Simulation summary

r2SCAN meta-GGA gives ilmenite-type MgSnO3 [R-3] a net spin moment of 0.00 μB per atom.